DFT results

HSE predicts that pyrochlore erbium hafnate (remark: 4f levels left out) has a computed smallest direct band-gap energy Eg,dir of 4.46 eV and a computed band gap with SOC of 4.38 eV.